According to r²SCAN+rVV10, C15H8O7S (P-1) has a mean atomic volume of 9.8 Å³ per atom.

At the DFT (r2SCAN) level, hexagonal Lu5Si3B (P63/mcm, no. 193) shows a partial DOS of Lu 5d states at EF per eV and Lu atom of 0.75, a partial DOS of Lu 4f states at EF per eV and Lu atom of 0.007, a partial DOS of Si 3p states at EF per eV and Si atom of 0.35 and a partial DOS of B 2p states at EF per eV and B atom of 0.94.

According to DFT (r2SCAN), hexagonal barium vanadate chloride (P63/m, no. 176) has an electric field gradient Vzz at V of -2.59 ×10²¹ V/m², an EFG asymmetry parameter η at the V site of 0.16, a magnitude of the V quadrupole coupling constant of 3.25 MHz, a highest V NQR frequency of 0.695 MHz, an electric field gradient Vzz at Cl of 2.40 ×10²¹ V/m² and an EFG asymmetry parameter η at the Cl site of 0.00.

According to r²SCAN+U shifted to the HSE06 gap, monoclinic CsFeGaF6 (C2, no. 5) has a n∞ of 1.44, an optical permittivity ε_opt of 2.07, a n at 589 nm of 1.45, a static electronic birefringence of 0.002, a birefringence Δn at 589 nm of 0.002 and a reciprocal dispersive power of 74.

At the DFT (r2SCAN) level, hexagonal SrMg3Au2 (P6/mmm, no. 191) shows a density of states at the Fermi level with spin-orbit coupling of 0.46 per eV per atom.

At the r²SCAN+U+rVV10 level, Cs2LiMnBr6 (P-3m1) shows an E_form of -1.59 eV/atom.

At the DFT (r2SCAN) level, orthorhombic caesium chlorochromate (Pnma, no. 62) shows a C11 of 23.0 GPa, a C12 of 11.9 GPa, a C13 of 8.1 GPa, a C22 of 24.6 GPa, a C23 of 6.0 GPa and a C33 of 27.5 GPa.

According to r²SCAN+rVV10 shifted to the HSE06 gap, tetragonal BaLa2MnSe5 (I4/mcm, no. 140) has a n∞ of 2.71, an optical permittivity ε_opt of 7.33, a n at 589 nm of 3.07, a static electronic birefringence of 0.005, a birefringence Δn at 589 nm of 0.023 and a lowest photon energy with direct absorption coefficient α_dir ≥ 1 μm⁻¹ of 2.15 eV.